Simulation summary

DFT-PBE run on B4 MgO, (11-20) surface, 6.6 Å thick layer finished: surface energy per unit area = 1.3 J m-2 [experiment: MgO (Fm-3m): mean surface energy = 1.2 J/m² (298 K)]
DFT-PBE run on Al2InP2As (space group Imm2, no. 44), (100) surface, 6.0 Å thick layer (remark: doubtful: it includes the strain energy of another functional's geometry) finished: surface energy per unit area = 0.8 J m-2
DFT-PBEsol run on Co2PBr (space group P-6m2), (11-20) surface, 4.9 Å film (remark: doubtful: it includes the strain energy of another functional's geometry) finished: surface energy per unit area = 1.2 J m-2
SevenNet-0 (machine-learned potential) run on SnCdTl2Te4 (space group I-42m, no. 121), (100) surface, 4.3 Å thick layer finished: surface energy per unit area = 0.1 J m-2
optB88-vdW run on PtGe2 (space group Pnnm, no. 58), (010) surface, 12.4 Å thick layer finished: surface energy per unit area = 1.2 J m-2
SevenNet-0 (machine-learned potential) run on TiAl3-type Pd3Ta, (100) surface, 7.9 Å thick layer finished: surface energy per unit area = 1.5 J m-2
RPBE run on NaAlGe (space group P4/nmm), (100) surface, 4.2 Å film (remark: doubtful: it includes the strain energy of another functional's geometry) finished: surface energy per unit area = 0.5 J m-2
DFT-PBEsol run on alpha-PbO2-type GeO2 (space group Pbcn, no. 60), (100) surface, 8.6 Å thick layer finished: surface energy per unit area = 1.7 J m-2
DFT-r2SCAN run on BiSb3SeTe5 (space group Cm), (010) surface, 8.5 Å film (remark: doubtful: it includes the strain energy of another functional's geometry) finished: surface energy per unit area = 0.2 J m-2
DFT-PBE run on Ti2CN (space group P4/mmm), (110) surface, 10.7 Å film finished: surface energy per unit area = 1.4 J m-2
DFT-PBEsol run on Al4CuRh (space group I422, no. 97), (100) surface, 6.0 Å thick layer (remark: doubtful) finished: surface energy per unit area = 1.7 J m-2
MACE-MPA-0 (machine-learned potential) run on PdCoGeSi (space group P21, no. 4), (001) surface, 14.1 Å thick layer finished: surface energy per unit area = 1.0 J m-2
DFT (LDA) run on ordered Mg0.5Zn0.5Se (space group P63mc, no. 186), (10-10) surface, 3.6 Å thick layer (remark: doubtful: it includes the strain energy of another functional's geometry) finished: surface energy per unit area = 0.5 J m-2
DFT-PBE run on Hf3CN2 (space group P-3m1), (10-10) surface, 11.2 Å film finished: surface energy per unit area = 2.6 J m-2
DFT-PBEsol run on monoclinic KO3Cl (space group P21/m), (010) surface, 8.4 Å film finished: surface energy per unit area = 0.2 J m-2
DFT-PBEsol run on Hf2CN (space group P-3m1, no. 164), (10-10) surface, 10.9 Å thick layer (remark: doubtful: it includes the strain energy of another functional's geometry) finished: surface energy per unit area = 2.8 J m-2
SCAN run on sphalerite ZnTe, (110) surface, 6.4 Å thick layer (remark: doubtful: it includes the strain energy of another functional's geometry) finished: surface energy per unit area = 0.4 J m-2 [experiment: surface energy = 0.56 J/m² ((110) face, fracture energy, fracture experiments)]
DFT-PBE run on HfNbCN (space group R3m), (11-20) surface, 9.5 Å film (remark: doubtful: it includes the strain energy of another functional's geometry) finished: surface energy per unit area = 2.8 J m-2
PET-OMat-S (machine-learned potential) run on VNbO4 (space group I-4m2), (100) surface, 7.8 Å film finished: surface energy per unit area = 0.7 J m-2
MACE-MPA-0 (machine-learned potential) run on PdSr2O3 (space group Immm, no. 71), (001) surface, 12.7 Å thick layer finished: surface energy per unit area = 0.6 J m-2
DFT-PBEsol run on K4IrO4 (space group I4/m), (100) surface, 15.6 Å film finished: surface energy per unit area = 0.5 J m-2
PET-MAD-S 1.6 (machine-learned potential) run on Ti2SiGe3 (space group P2/c), (001) surface, 8.7 Å film finished: surface energy per unit area = 1.6 J m-2
SevenNet-l3i5 (machine-learned potential) run on zinc-blende CuI, (110) surface, 10.6 Å thick layer finished: surface energy per unit area = 0.1 J m-2
DFT-r2SCAN run on InBiGaAlSb4 (space group I-4), (100) surface, 12.8 Å film (remark: doubtful: it includes the strain energy of another functional's geometry) finished: surface energy per unit area = 0.3 J m-2
MACE-MPA-0 (machine-learned potential) run on PdNiSi2 (space group Pmc21), (010) surface, 5.8 Å film finished: surface energy per unit area = 1.7 J m-2
DFT-PBE run on FeSi-type BeAu, (001) surface, 9.3 Å thick layer (remark: doubtful: it includes the strain energy of another functional's geometry) finished: surface energy per unit area = 1.5 J m-2
DFT-PBE run on cubic SrCl2, (110) surface, 22.0 Å thick layer (remark: doubtful: it includes the strain energy of another functional's geometry) finished: surface energy per unit area = 0.3 J m-2
EAM (force field) run on body-centered cubic W, (111) surface, 5.5 Å thick layer finished: surface energy per unit area = 3.3 J m-2 [experiment: W (Im-3m): mean surface energy = 2.765 J/m²]
rev-vdW-DF2 run on ordered In0.6Ga0.2Al0.2P (space group Imm2, no. 44), (010) surface, 6.0 Å thick layer (remark: doubtful: it includes the strain energy of another functional's geometry) finished: surface energy per unit area = 0.9 J m-2
DFT-PBE run on Cu3Co (space group C2/c, no. 15), (001) surface, 5.3 Å thick layer (remark: doubtful: it includes the strain energy of another functional's geometry) finished: surface energy per unit area = 2.1 J m-2
PET-OMAD-S (machine-learned potential) run on GaAl (space group C2/m), (100) surface, 4.7 Å film finished: surface energy per unit area = 0.7 J m-2
DFT-PBE run on Al2CuMg (space group Cmcm, no. 63), (001) surface, 14.2 Å thick layer (remark: doubtful: it includes the strain energy of another functional's geometry) finished: surface energy per unit area = 1.4 J m-2